DFT results

Formula  Space group  Theory  ΔEf [eV/atom]
AuAgS2  C2/m, no. 12  r2SCAN+D3(BJ)  -0.17
Zn2BeCdS4  R3m, no. 160  PBEsol  -0.76
NaRbSe  P4/nmm, no. 129  MACE-MPA-0 (machine-learned potential)  -1.10
PtCo3N  Pm-3m, no. 221  MACE-MPA-0 (machine-learned potential)  -0.08
InCuNiNb  F-43m, no. 216  rSCAN  -0.09
CaSrO4  P2/c, no. 13  SevenNet-0 (machine-learned potential)  -1.94
AlZrSc2C  P4/mmm, no. 123  r2SCAN+SOC  -0.72
Mg4SeTe3  R3m, no. 160  PBEsol  -0.91